YLaO3 in R-3 by DFT-HSE06 → electron effective mass m* 0.55 m0
Ti3SnPb2O9 in P4/mmm, at p = 6 GPa by DFT-PBEsol (remark: doubtful) → electron effective mass m* 0.60 m0
Zn3Cd2Se5 in I-4m2 by DFT-HSE06 → electron effective mass m* 0.12 m0
Al2CS in I-42d by DFT-r2SCAN → electron effective mass m* 0.32 m0
LiAlPb2O6 in P-31m by DFT-r2SCAN → electron effective mass m* 0.11 m0
POF in P2_1, +2.4% [001] uniaxial strain by rVV10 → electron effective mass m* 1.59 m0
NbScO4 in P-4m2, cell parameters taken from YNbO4 by DFT-r2SCAN (remark: doubtful) → electron effective mass m* 0.68 m0
TeSe3O in P1 by mTASK → electron effective mass m* 1.14 m0
C2Cl4N3P in Cmcm by r2SCAN+rVV10 → electron effective mass m* 4.15 m0
C8H8I4 in P2_1/c, +3% [010] uniaxial strain by rVV10 → electron effective mass m* 1.91 m0
GaSbSe in Cm by TM → electron effective mass m* 0.58 m0
monoclinic In2Ge2O7, under +4.5% shear between [001] and [010] by PBEsol+D3(BJ) → electron effective mass m* 0.24 m0
SbAs5S3Se6 in Cm, +3% [100] uniaxial strain by vdW-DF-cx → electron effective mass m* 0.17 m0
In2Al5As4P3 in R3m by N12 → electron effective mass m* 0.37 m0
VMgO3 in Cmcm, (100) biaxial strain, ε_∥ = +2.4%, ε_⊥ = 0 by DFT-r2SCAN → electron effective mass m* 2.32 m0
C6H6In2F2Se4 in P-1, at p = 1 GPa by r2SCAN+D3(BJ) → electron effective mass m* 0.68 m0
LaH2Br in R-3m by PBEsol+D3(BJ) → electron effective mass m* 2.49 m0
CdClI in P21/m, +1.2% uniaxial strain along [001] by r2SCAN+D3(BJ) → electron effective mass m* 0.33 m0
AlInP2 in P-4m2, at p = 2 GPa by GLLB-SC → electron effective mass m* 0.36 m0
In4Fe4Co4Zr3Hf in P-43m by mBEEF (remark: doubtful: the gap is so narrow that the bands may be inverted) → electron effective mass m* 0.23 m0
CO2 in Pbcn, at p = 2 GPa by rVV10 → electron effective mass m* 0.73 m0
Au3CuRb4O8 in Cm, at p = 1 GPa by DFT-PBEsol → electron effective mass m* 2.26 m0
W2Mo2SeTe7 in P3m1, +2% uniaxial strain along [1-100], other dimensions held by DFT (LDA) (remark: doubtful: the gap is so narrow that the bands may be inverted) → electron effective mass m* 0.75 m0
BaSrZr2O6 in Amm2, -2% biaxial strain in the (100) plane by DFT-PBEsol (remark: doubtful: the result may have an error that comes from the set-up or the analysis) → electron effective mass m* 0.48 m0